According to PBE, BaSrHf2Au4Bi4 (space group R3m, No. 160) has a computed band gap of 0.00 eV.
At the PBEsol level, Pb3HfSn2S9 (space group Cmmm, No. 65) shows a computed band gap of 0.00 eV.
At the PBE0 level, CuSb4AlTe8 (space group C2/m, No. 12) (+1% [010] uniaxial strain) shows a computed band gap of 0.19 eV.
At the PBEsol level, ScInO3 (space group R3c, No. 161) (ε_biax = -0.75% in the (10-10) plane) shows a computed band gap of 2.85 eV.
At the MS2 level, PdAu2InSn (space group P3m1) shows a computed band gap of 0.00 eV.
According to PW91, Sc3Y3AlN7 (space group Cm, No. 8) has a computed band gap of 0.31 eV.
According to HSEsol, a 2D sheet of CuF2 (under an in-plane biaxial strain of +1.2%) has a computed band gap of 4.66 eV.
At the HSE06 level, a sheet of As4Se3S3 (+1% uniaxial strain along a shortest lattice vector) shows a computed band gap of 2.90 eV.